Computed values

Q: What does GGA-PBEsol give for ordered Sn<sub>0.5</sub>Ge<sub>0.5</sub> in P-3m1 (at 1 GPa)?
A: The N(E) within ~0.2 eV of E<sub>F</sub> is 0.242 states/eV per atom, the average Fermi velocity is 4.615 10⁵ m/s, the polarization-averaged intraband plasma energy is 2.765 eV, the Drude plasma frequency for light polarized in the basal plane is 3.053 eV, the ħω_p,c is 2.074 eV and the ρ × λ (directional average) is 38.40 10⁻¹⁶ Ω m².

Q: What does r²SCAN give for Ga<sub>2</sub>CO in R-3m (on the lattice of Al2CO)?
A: The wavenumber of the lowest-lying optical phonon at the Brillouin zone centre (negative if imaginary) is 75.36 cm^-1.